Nb4Zn3In6Si3 (space group Pmm2) | PBEsol | heat of formation: -0.06 eV/atom
SrCaGaSbO6 (space group I-4) | PBEsol | heat of formation: -2.34 eV/atom
Hf2Si4CGe5 (space group P3m1) | PBEsol | heat of formation: 0.31 eV/atom
Hf2Sn3O10 (space group Cmmm) | r²SCAN | heat of formation: -2.61 eV/atom
GeSnO2 (space group P4mm) | vdW-DF2 | heat of formation: -1.40 eV/atom
Li2PbTa2O7 (space group I4/mmm) | PBE | heat of formation: -2.52 eV/atom
TiMoCo4 (space group F-43m) | PBEsol | heat of formation: -0.15 eV/atom
KBiRu2O6 (space group P4/mmm) | r²SCAN | heat of formation: -1.25 eV/atom
Fe5Co3Ni2 (space group P4/mmm) | PBEsol | heat of formation: 0.02 eV/atom
Bi2SbSe3 (space group P3m1) | optB86b-vdW (remark: doubtful: it includes the strain energy of another functional's geometry) | heat of formation: -0.27 eV/atom
MgCoCrO4 (space group Pnma) | PBE+U | heat of formation: -2.14 eV/atom
CaIn2P2 (space group P63/mmc) | PBEsol | heat of formation: -0.61 eV/atom
NaSbTe2 (space group R-3m) | PBEsol | heat of formation: -0.44 eV/atom
NbSi2C3 (space group P3m1) | rev-vdW-DF2 (remark: doubtful: it includes the strain energy of another functional's geometry) | heat of formation: 0.01 eV/atom
KIF2 (space group R-3m) | PBEsol | heat of formation: -1.85 eV/atom
NaLaHfTiO6 (space group F-43m) | PBE | heat of formation: -3.10 eV/atom
SrH2 (strontium hydride) (space group Fm-3m) | SevenNet-l3i5 (machine-learned potential) | heat of formation: -0.55 eV/atom; vs experimental value: SrH2 (slightly distorted hcp, Pnma): formation enthalpy = -177.5 kJ/mol (298 K)
RuSi (ruthenium monosilicide) (space group P63/mmc), started as NiAs type | PBEsol | heat of formation: -0.41 eV/atom; vs experimental value: RuSi (phase not stated): formation enthalpy = -67 kJ/mol (298 K)
CoNi3GeSi3 (space group Pm) | LDA | heat of formation: -0.57 eV/atom
L12 Pt3Ag (space group Pm-3m) | MACE-MPA-0 (machine-learned potential) | heat of formation: 0.06 eV/atom
MgZn3Te4 (space group P3m1) | PBE | heat of formation: -0.55 eV/atom
InBPSb (space group R3m) | PBE | heat of formation: 0.12 eV/atom
Mg14ZnGa (space group Amm2) | revTPSS (remark: doubtful: it includes the strain energy of another functional's geometry) | heat of formation: -0.01 eV/atom
Pr2Ni2In (space group P4/mbm) | PBE | heat of formation: -0.42 eV/atom